Q: What does HSE06-D3(BJ)//r2SCAN+rVV10 give for the reaction N-H* + Ru(cymene)(chd) → N-Ru(cymene)(chd·H)* (Ru(cymene)(chd) = (1,3-cyclohexadiene)(p-cymene)ruthenium) at a full inhibitor layer of acetylacetone (enol) (bound by Hacac + NH2* → C5H7O2* + NH3; 3.4 per nm²) on a-Si3N4 with an areal density of 4.3 per nm² for NH2 and 4.3 per nm² for NH (cell footprint 1.16 nm²) (remark: not checked against measurements; from a constrained structure, not a true saddle; its edge-sharing tetrahedra may be unusually reactive; one patch of a glass that a learned potential made; the slab has a lower form)?
A: The saddle-point energy relative to the isolated reactants is 5.32 eV, the ΔE‡ (from the adsorbed state) is 6.15 eV and the shift of the transition-state energy by the inhibitor, inhibited less uninhibited surface, each at its best site is 4.68 eV.

Task: estimate the ωB97M-V//r2SCAN+rVV10 result for the reaction O-H* + Ru(cymene)(chd) → O-Ru(cymene)(chd·H)* (Ru(cymene)(chd) = (1,3-cyclohexadiene)(p-cymene)ruthenium) at a full inhibitor layer of acetic acid (bound by AcOH + OH* → C2H3O2* + H2O; 0.7 per nm²) on model SiOCH: methylated a-SiO2, 2.8 Si-CH3 nm⁻², 1.4 OH nm⁻² (cell footprint 1.45 nm²) (remark: not checked against measurements; from a constrained structure, not a true saddle; one patch of a glass that a learned potential made; the slab may have a lower form).
Answer: saddle-point energy relative to the isolated reactants 1.20 eV, ΔE‡ (from the adsorbed state) 2.09 eV and shift of the transition-state energy by the inhibitor, inhibited less uninhibited surface, each at its best site 1.29 eV

Task: estimate the rev-vdW-DF2//r2SCAN+rVV10 result for the reaction [C2F3O2]* + HfCp(NMe2)3 → NMe2* + [C2F3O2]Hf(C5H5)(NMe2)2* (HfCp(NMe2)3 = (cyclopentadienyl)tris(dimethylamido)hafnium) at a full inhibitor layer of CF3COOH (bound by CF3COOH + OH* → C2O2F3* + H2O; 4.2 per nm²) on amorphous HfO2 surface with an OH density of 6.7 nm⁻² (cell footprint 1.19 nm²) (remark: not checked against measurements; an unconfirmed saddle; one patch of a glass that a learned potential made).
Answer: saddle-point energy relative to the isolated reactants 0.86 eV and ΔE‡ (from the adsorbed state) 1.42 eV

Q: What does optB88-vdW//r2SCAN+rVV10 give for the reaction [C5H7O2]* + Mo(CO)6 → [C5H7O2]Mo(CO)5* + CO at a full inhibitor layer of acetylacetone (enol) (bound by Hacac + OH* → C5H7O2* + H2O; 3.6 per nm²) on amorphous Al2O3 surface with an OH density of 7.2 nm⁻² (cell footprint 1.11 nm²) (remark: not checked against measurements; one patch of a glass that a learned potential made; the slab has a lower form)?
A: The saddle-point energy relative to the isolated reactants is 0.51 eV, the ΔE‡ (from the adsorbed state) is 1.18 eV, the ΔE, separated reactants → adsorbed products is 0.23 eV and the overall reaction energy, separated reactants to separated products is 0.25 eV.

Task: estimate the optB88-vdW//r2SCAN+rVV10 result for the reaction Hf(NMe2)4 → Hf(NMe2)3* + NMe2* (Hf(NMe2)4 = tetrakis(dimethylamido)hafnium) at a full inhibitor layer of trimethoxy(propyl)silane (bound by Si(nPr)(OMe)3 → SiC5H13O2* + CH2O* + ½ H2; 2.0 per nm²) on bare W(110) (1.48 nm² cell) (remark: not checked against measurements; the inhibitors move aside, over an unknown barrier).
Answer: saddle-point energy relative to the isolated reactants 0.72 eV, ΔE‡ (from the adsorbed state) 1.81 eV, shift of the transition-state energy by the inhibitor, inhibited less uninhibited surface, each at its best site 3.68 eV and ΔE, separated reactants → adsorbed products -0.20 eV

Q: What does ωB97M-V//r2SCAN+rVV10 give for the reaction O-H* + MoCl5 → O-MoCl4* + HCl at a full inhibitor layer of bis(dimethylamino)dimethylsilane (bound by SiMe2(NMe2)2 + H* → SiC4H12N* + C2H7N; 2.3 per nm²), less one molecule per cell, on hydroxylated m-ZrO2(-111) with 4.5 bridging OH/nm² (cell footprint 1.33 nm²) (remark: not checked against measurements)?
A: The saddle-point energy relative to the isolated reactants is -2.01 eV, the ΔE‡ (from the adsorbed state) is 1.94 eV, the ΔE, separated reactants → adsorbed products is -3.60 eV and the overall reaction energy, separated reactants to separated products is -3.27 eV.

Task: estimate the optB88-vdW//r2SCAN+rVV10 result for the reaction [C4H9O3P]H* + HfCl4 → [C4H9O3P]HfCl3* + HCl at a full inhibitor layer of butylphosphonic acid (bound by BuPO3H2 → PC4H10O3* + H*; 3.8 per nm²) on clean (001) surface of C54-TiSi2 (cell footprint 1.57 nm²) (remark: not checked against measurements; the slab has a lower form).
Answer: saddle-point energy relative to the isolated reactants -0.79 eV and ΔE‡ (from the adsorbed state) 0.62 eV

Q: What does optB88-vdW//r2SCAN+rVV10 give for the reaction [C5H9O2]* + Ru(tmm)(CO)3 → [C5H9O2]Ru(tmm)(CO)2* + CO (Ru(tmm)(CO)3 = tricarbonyl(trimethylenemethane)ruthenium) at a full inhibitor layer of pivalic acid (bound by tBuCOOH → C5H9O2* + ½ H2; 3.8 per nm²), less one molecule per cell, on clean (0001) surface of ruthenium (cell footprint 1.57 nm²) (remark: not checked against measurements; from a constrained structure, not a true saddle; the products lie above the transition state)?
A: The saddle-point energy relative to the isolated reactants is 0.36 eV.

Q: What does r2SCAN+rVV10 give for the reaction Si-O + NH3 → Si-NH2 + H-O of one molecule with one Si-O bond in p-OSG (SiCOH) with 2 CH3 per 3 Si (cell composition Si27C18O45H54) (attack on Si bonded to 3 O and 1 C, cleaving one typical 1.62 Å bond to O that bridges 2 Si at 141°) (remark: barely checked against measurements; the glass is a bond-switching model; probably about 0.2 eV too low, to judge by coupled cluster on molecules)?
A: The TS energy (relative to the isolated molecule and bare glass) is 1.58 eV and the energy barrier relative to the most stable pre-reaction complex at the bond is 1.88 eV.

Q: What does r2SCAN+rVV10 give for the reaction HfCl4 → HfCl3* + Cl* at a full inhibitor layer of butylphosphonic acid (bound by BuPO3H2 → PC4H10O3* + ½ H2; 5.9 per nm²) on clean (110) surface of molybdenum (cell footprint 1.54 nm²) (remark: not checked against measurements; a higher saddle may lie on the way; an inhibitor lifts off the surface, over an unknown barrier; includes a rearrangement of the surface; the inhibitors move aside, over an unknown barrier; the top may be a constrained point on the way into the layer)?
A: The saddle-point energy relative to the isolated reactants is 1.04 eV and the shift of the transition-state energy by the inhibitor, inhibited less uninhibited surface, each at its best site is 4.23 eV.

Task: estimate the r2SCAN+rVV10 result for the reaction Ru(tmm)(CO)3 → Ru(tmm)(CO)2* + CO* (Ru(tmm)(CO)3 = tricarbonyl(trimethylenemethane)ruthenium) at a full inhibitor layer of bis(dimethylamino)dimethylsilane (bound by SiMe2(NMe2)2 → SiC6H17N2* + ½ H2; 1.2 per nm²), less one molecule per cell, on clean (111) surface of platinum (cell footprint 1.67 nm²) (remark: not checked against measurements).
Answer: saddle-point energy relative to the isolated reactants -3.78 eV, ΔE‡ (from the adsorbed state) 0.26 eV, shift of the transition-state energy by the inhibitor, inhibited less uninhibited surface, each at its best site -0.09 eV and ΔE, separated reactants → adsorbed products -4.19 eV

Task: estimate the r2SCAN+rVV10 result for the reaction Si-O + NH3 → Si-NH2 + H-O of one molecule with one Si-O bond in amorphous organosilicate dielectric (SiCOH) with a CH2 bridge fraction of 0.25 (model composition Si32C16O48H32) (representative scissile bond of 1.62 Å, attacked Si center 4-fold coordinated by O, departing O 2-fold by Si with a bond angle of 144°) (remark: barely checked against measurements; the glass is a bond-switching model; probably about 0.2 eV too low, to judge by coupled cluster on molecules).
Answer: TS energy (relative to the isolated molecule and bare glass) 1.91 eV and energy barrier relative to the most stable pre-reaction complex at the bond 2.06 eV